DFT results

We ran r2SCAN on intermetallic RuCuCo₂Al₄ (I4/mmm) and found that its bulk modulus B_0 is 187 GPa. When Co₂B₃ (cobalt boride) (P6₃/mmc) is calculated with r2SCAN, the bulk modulus B_0 is 276 GPa. We ran r2SCAN on TiCoGe (P63mc) and found that its bulk modulus B_0 is 165 GPa. When HfNiGe (P-62m) is calculated with PET-OMat-S (machine-learned potential), the bulk modulus B_0 is 154 GPa.